Computed values

With HSE06, we obtain for the (10$\bar{1}$0) surface plane of zinc cyanamide in R$\bar{3}$m (9.3 Å slab) an electron affinity of 3.54 eV.

Calculations on a (001)-oriented film of AgBS$_2$ (thickness ≈ 9 Å, indices referred to the ordered cell, Te substituted for the outermost S) with WC yield an electron affinity of 4.11 eV.

With PBEsol, we obtain for the (001) surface of Cs2PdH2 in Pnnm (16.3 Å film) an electron affinity of 1.21 eV.

With HSE06, we obtain for the (100) surface plane of CaBa$_2$S$_3$ in Immm (8.6 Å slab) an electron affinity of 1.48 eV.

With HISS, we obtain for the (11-20) surface of MnPbTeO6 in P312 (10.2 Å film) (remark: not the ground state) an electron affinity of 4.98 eV.

Calculations on the (11$\bar{2}$0) surface plane of RbGeO$_6$I in P312 (10.1 Å slab) with PBEsol yield an electron affinity of 5.49 eV.

With HSE06, we obtain for the (100) surface plane of ordered GaAs$_{0.5}$Sb$_{0.5}$ in P2$_1$ (7.6 Å slab) (remark: doubtful: this k-mesh is coarse for a metal) an electron affinity of 4.06 eV.

Calculations on Co substituting for Rh in a sheet of RhAlCl6 (1 in 4) with HSE06 yield an electron affinity of 4.90 eV.